Computed values

r²SCAN run on Y3Mn2N5 in Immm finished: formation energy = -1.35 eV per atom
r2SCAN with spin-orbit coupling run on KInSn2 in P212121 finished: band gap with spin-orbit coupling in r2SCAN = 0.39 eV
HSE run on ErCuS2 in P3m1 (remark: 4f levels left out) finished: calculated band gap = 2.33 eV
r²SCAN run on Pd3F8 in C2/m finished: formation energy = -1.44 eV per atom
GGA-PBE run on shortite Na2Ca2(CO3)3 finished: net magnetic moment = 0.00 μB per atom
GGA-PBE run on barium tellurite in P2_13 finished: formation energy = -1.90 eV per atom
r²SCAN run on Rb2MgBr4 in I4/mmm finished: volume = 34.4 Å³ per atom
GGA-PBE run on Rb2Hg3Se4 in Ibam finished: volume = 32.8 Å³ per atom
r²SCAN run on CsHg2AlF6 in Imma finished: density = 6.60 g/cm³, cohesive energy = 3.75 eV/atom
GGA-PBE run on Cs3Ag2Cd3F12 in P1 finished: calculated band gap = 0.45 eV
a study of an altermagnet's splitting in HSE06 (with r2SCAN+U's k-mesh correction) run on KCoMnF7 in C2/c finished: mean altermagnetic splitting in HSE06 = 0.143 eV
r2SCAN+U run on MgCoO2 in P2_1/m finished: net magnetic moment = 0.00 μB per atom
GGA-PBE run on PbNiF8 in P-1 finished: net magnetic moment = 0.00 μB per atom
r²SCAN run on Ba2CoRuO6 in P6_3mc finished: net magnetic moment = 0.00 μB per atom
r²SCAN run on Cu2MgGeSe4 in Pmn2_1 finished: calculated band gap = 0.57 eV
r²SCAN run on Li2Mg5B4N8 in I222 finished: volume = 13.8 Å³ per atom